First-principles data

compound & space group & system & theory & remark & result \\
\hline
tetragonal Mn2Ir3Pd2 & I4/mmm & - & r2SCAN & - & magnetic moment 0.00 μB/atom \\
tetragonal NaCrP & P4/nmm & - & r²SCAN+rVV10 & - & bulk modulus 50 GPa \\
monoclinic Mn2Ga3Se6 & C2/m & - & r²SCAN+rVV10 & - & maximum magnetic moment on an individual atom 4.31 Bohr magnetons; saturation magnetization 0.00 T; energy gain of the FM state over the most stable alternative spin configuration -55 meV per magnetic atom \\
monoclinic Ca7SnNb8F48 & Cm & - & HSE06 & - & calculated band gap 2.01 eV \\
orthorhombic Ba6Lu3MgHO9Br4 & Amm2 & - & HSEsol & - & magnetic moment 0.00 μB/atom \\
monoclinic InGa2Te3 & C2/m & - & r²SCAN+rVV10 & - & formation energy from the elements -0.39 eV per atom \\
triclinic NaLiSn3O7 & P-1 & - & HSE06 & - & calculated band gap 4.00 eV \\
Hf2Nb3AlSi2As & Pnma & - & r2SCAN & - & shear modulus G 96 GPa; Young's modulus (Y) 243 GPa \\
trigonal CsNb2Ir17 & P-3m1 & - & r2SCAN & - & magnetic moment 0.00 μB/atom \\
cubic V3Pd25In4 & Fm-3m & - & r2SCAN & - & mass density 11.07 g/cc; signed distance to the hull of all other phases (positive above) 58 meV/atom; cohesion energy 4.26 eV per atom; total density of states (TDOS) at E_F 0.68 per eV per atom \\
(01-12)-oriented rhombohedral Co2Ga2SnGe surface & R3m & non-spin-polarized & PBEsol & - & γ_surf 1.10 J m⁻² \\
tetragonal Zr2NiSi4SbTe & P4mm & - & r2SCAN & - & bulk modulus 56 GPa \\
Sm2Mg2NiCuBi4 & R3m & - & HSE06+D3 & 4f moments left out & magnetic moment 0.00 μB/atom \\
(40-3)-oriented monoclinic CdBe3Se4 surface & P2_1 & - & r2SCAN & - & ionization energy 6.23 eV \\
hexagonal WMoSe2S2 & P-6m2 & - & the study of doping limits (r²SCAN+rVV10, against HSE06's band edges) & - & CBM energy minus n-type Fermi-level pinning energy -1.31 eV \\
tetragonal WTeF4 & I4mm & - & r²SCAN+rVV10 & - & mass density 5.07 g/cc; signed distance to the hull of all other phases (positive above) 159 meV/atom; cohesion energy 4.50 eV per atom \\
GdTiSiO5 & Pbam & - & r²SCAN+U & - & formation energy from the elements -3.35 eV per atom \\
AgCu2TaTe4 & P-42m & (100) surface & r²SCAN+rVV10 & - & γ_surf 0.51 J m⁻² \\
(001)-oriented monoclinic IrSiS surface & P2_1/c & - & r²SCAN+rVV10 & - & E_vac − E_F 5.28 eV \\
(11-20)-oriented hexagonal Co2NiSb3 surface & P6_3/mcm & - & RPBE & - & ΔE_H (RPBE) -0.45 eV \\
LiMn6Ge6 & P6/mmm & - & r2SCAN & the magnetic order is undecided & magnetic moment 1.10 μB/atom \\
tetragonal YScRh2Te2 & I-42d & - & PBEsol's harmonic phonons, and in part a learned potential's expansion of a structure that it relaxed and DFT didn't & - & band-gap ZPR -43 meV; band gap shift ΔE_g at 300 K with respect to the static-lattice value -106 meV; temperature coefficient of the band gap near 300 K -0.294 meV/K \\
tetragonal SrCaRu2Al2B & I4mm & - & r2SCAN & - & cell volume per atom 20.6 Å3/atom \\
(001)-oriented tetragonal HfSiAs surface & P4/nmm & - & r2SCAN & - & E_vac − E_F 5.12 eV \\
(112)-oriented monoclinic Ba24Sb7H(BO3)8 surface & Cm & - & r2SCAN & may be polar & γ_surf 0.66 J m⁻² \\
Na3Y4AgSe4S4 & C2/m & - & the study of doping limits (r²SCAN, against HSE06's band edges) & - & CBM energy minus n-type Fermi-level pinning energy 1.38 eV \\
tetragonal HgCd3In8Se16 & P-4 & - & r²SCAN+rVV10 & - & shear modulus G 16 GPa; Young's modulus (Y) 42 GPa \\
rhombohedral InGeTe2 & R-3m & - & r²SCAN+rVV10 & - & cell volume per atom 27.8 Å3/atom \\
Cu3POSe3 & Cm & neutral Cu vacancy & r2SCAN & - & total magnetic moment change ΔM upon vacancy formation 0.00 Bohr magnetons \\
VSbO4 & P21/c & - & r²SCAN+rVV10 & - & bulk modulus 28 GPa \\
TlReTcO8 & P-1 & - & r²SCAN+rVV10 & - & cell volume per atom 16.4 Å3/atom \\
(112)-oriented triclinic Sm2MnScO6 surface & P-1 & on: anion & r²SCAN+U & - & ΔE_H* (anion site) -1.01 eV \\